First-principles data

Zr$_3$MoRh$_2$ (space group P4/mmm), Vac$_\text{Rh}^{0}$ center, 24-atom cell, from the pure elements | DFT-r2SCAN | energy of formation 2.66 eV
AgAl (space group C2/m), (100) surface plane, 8.2 Å film | DFT-HSE06 | calculated E$_{gap}$ 0.00 eV
CsCaMnCl$_6$ (space group C2), I$_\text{Cl}$ center (site 1 of 3), 1 in 18 | LDA+U | net magnetic moment of the simulation cell (spin only) 12 μ_B | maximum local spin moment 4.053 μ_B
Cs$_2$AgCl$_3$ (space group Pnma), Vac$_\text{Cl}^{0}$ center (site 1 of 3), 48-atom cell, from the pure elements | DFT-r2SCAN | energy of formation 3.90 eV
Ta (space group P6$_3$/mmc), Zr$_\text{Ta}$ center (16-fold site), 1 in 36 | rev-vdW-DF2 (remark: doubtful: it includes the strain energy of another functional's geometry) | ΔE$_{sub}$ -0.02 eV
Mg$_2$PdGa$_8$ (space group Cmmm), Pb$_\text{Ga}$ center (site 1 of 3), 1 in 24 | BEEF-vdW | density of states within about 0.4 eV of the Fermi energy 0.365 states/eV per atom
MgGa2Te4 (space group R-3m) | HISS | electron band mass 0.12 m_e
Al2AsBi (space group I-42d), (110) surface, 10.6 Å film | MS0 | EA 4.24 eV
MgPb3S2Se2 (space group R-3m), (10-10) surface, 4.7 Å film | DFT-PBEsol | ionisation energy 4.85 eV
PbF3, (001) film, about 9 Å thick | DFT-HSE06 | ionisation energy 9.09 eV
Yb$_3$Co (space group Pnma), (100) surface plane, 3.6 Å film | r2SCAN+rVV10 | density of states within about 0.2 eV of the Fermi energy 4.153 states/eV per atom | spin polarization near the Fermi level -62.59 % | maximum local spin moment 1.445 μ_B
MgIrSn (space group P4/nmm) | DFT-PBEsol | lattice parameter a 4.265 Å | cell parameter along the c axis 6.348 Å | density ρ 9.640 g cm⁻³ | average nearest-neighbor distance 2.728 Å | average distance between Ir and its 12 nearest neighbours 2.828 Å
YBiSe (space group P4/nmm), (100) surface, 8.4 Å film | DFT-r2SCAN | EA 4.01 eV
V$_4$NiGa (space group Cmmm), (100) surface plane, 3.9 Å film | MVS | density of states within about 0.2 eV of the Fermi energy 1.236 states/eV per atom
Cs$_2$HgTe$_2$ (space group Ibam) | DFT-HSE06 | density ρ 5.094 g cm⁻³ | average nearest-neighbor distance 3.276 Å | lattice parameter a 7.965 Å | b lattice parameter 15.48 Å | cell parameter along the c axis 7.630 Å | average distance between Hg and its 4 nearest neighbours 2.898 Å
Mn$_8$N, film with its surfaces parallel to the (111) planes, about 8 Å thick, with Ni for the outermost Mn | DFT-PBEsol | WF 5.20 eV
Ba$_2$LaO$_3$ (space group Immm), (010) surface plane, 10.6 Å film | BEEF-vdW (remark: doubtful: it includes the strain energy of another functional's geometry) | specific surface energy 0.34 J/m2
ordered MoS$_{0.5}$SeTe$_{0.5}$ (space group P$\bar{6}$m2), Mo$_\text{Se}^{0}$ center (site 1 of 2), 36-atom cell, from the pure elements | MACE-MPA-0 (machine-learned potential) (remark: doubtful: it includes the strain energy of another functional's geometry) | energy of formation 3.72 eV
Ba$_3$Ta$_4$O$_{12}$ (space group Im$\bar{3}$m), S$_\text{O}$ center, 8.33% S | DFT-r2SCAN | density of states within about 0.4 eV of the Fermi energy 0.208 states/eV per atom
NpCo$_2$Si$_2$ (space group I4/mmm), Ge$_\text{Si}$ center, 1 in 10 | MACE-MPA-0 (machine-learned potential) (remark: not the ground state) | ΔE$_{sub}$ 0.54 eV
LaPt$_2$Ge (space group Cmcm), (100) surface plane, 10.2 Å film | DFT-r2SCAN | density of states within about 0.2 eV of the Fermi energy 0.523 states/eV per atom
Ca$_2$CdBi$_2$ (space group Cmc2$_1$), (010) surface plane, 17.5 Å film | HISS | EA 2.63 eV
Sc$_2$S$_3$ (space group R$\bar{3}$c), (10$\bar{1}$0) surface plane, 5.5 Å film | DFT-HSE06 | calculated E$_{gap}$ 2.88 eV [lab value: bulk Sc2S3 (Fddd): band gap = 2.78 eV]
ordered GaP$_{0.25}$As$_{0.75}$ (space group P$\bar{4}$m2), P$_\text{As}^{0}$ center (site 2 of 2), 32-atom cell, from the pure elements | DFT (LDA) (remark: doubtful: it includes the strain energy of another functional's geometry) | energy of formation -0.10 eV